PBEsol+SOC gives Pt2CoSc3 (No. 123) (pressure: 4 GPa) (remark: doubtful) a max. atomic spin moment ms of 0.493 μB. WC gives CrV2Si6 (No. 21) (+3% isotropic strain within the (100) plane) a calculated Eg of 0.0 eV. vdW-DF-C09 predicts that GaAlIn2Se4 (No. 1) (biaxially strained by +1.6% in the (010) plane, cell otherwise fixed) has a calculated minimum direct energy gap of 1.012 eV. r²SCAN gives Cd3SeTe2 (Immm) a ΔHf of -0.5 eV atom⁻¹.